{"formula": "InGaZnO4 in the amorphous state", "case": "metal with a share of the trapped electrons at an O vacancy (charge 0)", "xc": "r2SCAN ΔSCF", "remark": "not checked against measurements; a learned potential made the glass; some sites may ionize in a larger cell; some sites include a lasting rearrangement of the glass", "core-level In 3d binding-energy shift (relative to its element's mean in the defect-free film, mean over 50 sites where that is In) [eV]": -0.34, "core-level In 3d binding-energy shift (relative to its element's mean in the defect-free film, lowest of 50 sites where that is In) [eV]": -0.92, "core-level In 3d binding-energy shift (relative to its element's mean in the defect-free film, highest of 50 sites where that is In) [eV]": 0.17, "scatter (1σ) of the core-level In 3d binding-energy shift (over 50 sites where that is In) [eV]": 0.26, "core-level In 3d binding-energy shift (relative to its element's mean in the defect-free film, mean over the 12 sites where it's bonded to 3 O) [eV]": -0.23, "core-level In 3d binding-energy shift (relative to its element's mean in the defect-free film, mean over the 29 sites where it's bonded to 4 O) [eV]": -0.38}